Simulation summary

Within r2SCAN, wurtzite GaN with 4.17% Zn and 4.17% Ti on the cation sublattice (zero stress, single Ga44Zn2Ti2N48 SQS, homogeneous polarization switching via the nonpolar h-BN-like phase) (remark: not checked against measurements) is found to have a switching barrier of 442.3 meV per formula unit, an energy of the reversed state relative to the start, with the dopants left in place of 0.8 meV per formula unit and a spontaneous polarization (half the charge switched along c) of 132.6 μC/cm².
polar orthorhombic (Pca21) ZrO2 with Ba on 3.12% of the cation sites and compensating vacancies on 1.56% of the O sites ((111) film at -1% biaxial strain, one quasi-random Zr31BaO63 cell, uniform polarization reversal with the polar and spacer layers swapping roles) was studied in PBEsol (remark: not checked against measurements), where its switching barrier equals 49.2 meV per formula unit, its energy of the reversed state relative to the start, with the dopants left in place equals 33.4 meV per formula unit and its spontaneous polarization (half the charge switched along c) equals 50.6 μC/cm².
Within LDA, wurtzite AlN with silicon substituted on 18.8% of cation sites and a compensating cation-vacancy concentration of 6.25% of cation sites (fully relaxed, one Al36Si9N48 SQS, lowest unconstrained polarization switching pathway found for 48 f.u.) (remark: not checked against measurements) is found to have a switching barrier of 76.8 meV per formula unit.
Within PBEsol, polar orthorhombic (Pca21) Hf0.5Zr0.5O2 with Sc on 12.5% of the cation sites and Ta on 12.5% of the cation sites (stress-free, one SQS (Hf12Zr12Sc4Ta4O64), homogeneous switching, polar layers become spacers and spacers become polar) (remark: not checked against measurements; another path to the same state is lower) is found to have a switching barrier of 77.6 meV per formula unit.
Ce-doped polar orthorhombic HfO2 (Pca2₁) with Ce on 3.12% of cation sites (zero external stress, single Hf31CeO64 SQS cell, concerted ferroelectric switching via tetragonal geometry) was studied in r2SCAN+rVV10 (remark: not checked against measurements), where its switching barrier equals 78.2 meV per formula unit, its energy of the reversed state relative to the start, with the dopants left in place equals -0.1 meV per formula unit and its spontaneous polarization (half the charge switched along c) equals 53.0 μC/cm².
Within r2SCAN, Ti-doped polar orthorhombic Hf0.5Zr0.5O2 (Pca2₁) with Ti on 6.25% of cation sites ((001) layer under equibiaxial strain of -1%, one Hf15Zr15Ti2O64 special quasi-random cell, domain-wall-free switching through Pbcm with oxygen displaced across the cation layers) (remark: not checked against measurements) is found to have a switching barrier of 143.1 meV per formula unit, an energy of the reversed state relative to the start, with the dopants left in place of 0.4 meV per formula unit and a spontaneous polarization (half the charge switched along c) of 68.3 μC/cm².
Lu-doped wurtzite AlN with Lu on 16.7% of cation sites ((0001)-oriented film at +1% epitaxial strain, biaxial, one Al40Lu8N48 special quasirandom structure, uniform switching through the hexagonal layered (h-BN-type) phase) was studied in LDA (remark: not checked against measurements), where its switching barrier equals 275.8 meV per formula unit, its energy of the reversed state relative to the start, with the dopants left in place equals 2.1 meV per formula unit and its spontaneous polarization (half the charge switched along c) equals 116.8 μC/cm².
Within LDA, Pca2₁ Hf0.5Zr0.5O2 with 6.25% Al on cation sites, compensated by vacancies on 1.56% of O sites ((001) layer under equibiaxial strain of +2%, one Hf15Zr15Al2O63 special quasi-random cell, domain-wall-free switching through Pbcm with oxygen displaced across the cation layers) (remark: not checked against measurements) is found to have a switching barrier of 149.5 meV per formula unit, an energy of the reversed state relative to the start, with the dopants left in place of 9.6 meV per formula unit and a spontaneous polarization (half the charge switched along c) of 72.8 μC/cm².